Calculations on Ni4AgSe8 (F-43m) with r²SCAN yield a Ni–Se nearest-neighbor distance of 2.39 Å and an Ag–Se nearest-neighbor distance of 2.50 Å.

With r²SCAN, we obtain for K2PdSe2O8 (P-1) a Se–O nearest-neighbor distance of 1.62 Å, a Pd–O nearest-neighbor distance of 2.01 Å and a K–O nearest-neighbor distance of 2.68 Å.

Calculations on ZrI2Cl (Amm2) with r2SCAN+rVV10 yield a Zr–Cl nearest-neighbor distance of 2.58 Å and a Zr–I nearest-neighbor distance of 2.87 Å.

With r²SCAN, we obtain for FeMo4Ta5 (P4/mmm) a Ta–Fe nearest-neighbor distance of 2.72 Å and a Ta–Mo nearest-neighbor distance of 2.76 Å.

Calculations on SnAu5Ag4 (P4/mmm) with r²SCAN yield a dNN(Au–Au) of 2.83 Å, a dNN(Ag–Ag) of 2.84 Å and an Au–Sn nearest-neighbor distance of 2.96 Å.

Calculations on Zn5PtRh4 (P4/mmm) with r²SCAN yield a Rh–Zn nearest-neighbor distance of 2.57 Å and a Pt–Zn nearest-neighbor distance of 2.64 Å.

With r²SCAN, we obtain for WVTi2 (F-43m) a dNN(Ti–Ti) of 2.73 Å, a Ti–V nearest-neighbor distance of 2.73 Å and a Ti–W nearest-neighbor distance of 2.73 Å.

With r2SCAN+U, we obtain for WVAlO6 (P-31c) an Al–O nearest-neighbor distance of 1.90 Å, a W–O nearest-neighbor distance of 1.92 Å and a V–O nearest-neighbor distance of 2.05 Å.

Calculations on Al2AgY5 (I4/mcm) with r²SCAN yield a dNN(Al–Al) of 2.63 Å, an Y–Al nearest-neighbor distance of 3.05 Å and an Y–Ag nearest-neighbor distance of 3.23 Å.

With r²SCAN, we obtain for Pa2H5 (Ibam) a dNN(H–H) of 2.11 Å and a Pa–H nearest-neighbor distance of 2.28 Å.

Calculations on ordered Cs2Mg0.5Cd0.5Pb (C2/m) with r²SCAN yield a Mg–Pb nearest-neighbor distance of 2.83 Å, a Cd–Pb nearest-neighbor distance of 2.85 Å and a dNN(Cs–Cs) of 4.11 Å.

Calculations on In2Ca3Cl8 (C2/m) with r2SCAN+rVV10 yield a Ca–Cl nearest-neighbor distance of 2.70 Å and an In–Cl nearest-neighbor distance of 3.03 Å.